Calculated properties

Within r2SCAN+rVV10, P-1 HfZrO4(001) [baddeleyite (001)] on a R-3c PrAlO3(01-12) substrate is found to have a shortest interfacial contact distance of 1.89 Å.